Simulation summary

rhombohedral MgFe2PdO6 (R3, no. 146), temperature: 300 / r2SCAN meta-GGA / share of the heat-carrying phonons' scattering that is by four-phonon collisions in r2SCAN at 300 K 3.87 % / free path beyond which half of the heat is carried at 300 K by the Boltzmann equation in r2SCAN 57.5 nm